Compound	Case	Theory	Remark	Transition level above valence band of amorphous Al2O3 (+1/0) [eV]
O_i point defect near the interface of a-Al2O3 on a-SiO2	in amorphous Al2O3, 4.7 Å away from interface 1, relaxed coordination 2 × Al + 1 × O in charge state +1 and 3 × Al in charge state -2	HISS	one site in one model; the glass itself may hold the carrier; includes a wider rearrangement of the stack; its depth differs with its charge; the same calculation in HSE06 missed its lab check	0.43